DFT results

Within AM05, orthorhombic Ca4Mn3Zn (space group Pmm2, No. 25) is found to have an atomic volume of 24.5 Å³/atom.